{"compound": "ordered SrMo0.5W0.5O4", "space_group": "I-4, No. 82", "method": "PET-OMat-S (machine-learned potential)", "v_t (polycrystal) [km s⁻¹]": 2.338, "θ_D^el [K]": 313.6}
{"compound": "Sn3Ge2Si7", "space_group": "Cm", "method": "PBEsol", "v_t (polycrystal) [km s⁻¹]": 3.042, "θ_D^el [K]": 351.8}
{"compound": "AlZnAgTi", "space_group": "Pmmm, No. 47", "method": "PBEsol", "v_t (polycrystal) [km s⁻¹]": 2.714, "θ_D^el [K]": 363.0}
{"compound": "MoW2Ta3", "space_group": "Cmmm, No. 65", "method": "EAM (force field)", "v_t (polycrystal) [km s⁻¹]": 2.444, "θ_D^el [K]": 317.8}